Boltzmann equation in r2SCAN run on hexagonal YGaO3 (P6_3cm) finished: off-diagonal share of the lattice thermal conductivity at room temperature from r2SCAN Boltzmann transport = 6.85 %, anisotropy factor κ_lat(max)/κ_lat(min) at room temperature from the BTE with the r2SCAN meta-GGA = 1.55, lattice thermal conductivity along the least conductive direction at room temperature (BTE, r2SCAN) = 9.58 W/m·K, mean phonon Γ/ω at room temperature (r2SCAN BTE) = 2.77 %, orientationally averaged κ_lat at room temperature from r2SCAN = 11.4 W/m·K
Boltzmann equation in r2SCAN run on byströmite (magnesium antimonate) finished: off-diagonal share of the lattice thermal conductivity at room temperature from r2SCAN Boltzmann transport = 1.02 %, maximum-to-minimum directional phonon thermal conductivity ratio at room temperature from the r²SCAN functional = 1.2, r2SCAN phonon thermal conductivity κph in the direction of poorest heat conduction at room temperature = 27.6 W/m·K, mean fractional phonon linewidth ⟨Γ/ω⟩ at room temperature from r²SCAN = 0.7 %, Tr(κL)/3 at room temperature from DFT (r2SCAN) and the Boltzmann transport equation = 29.43 W/m·K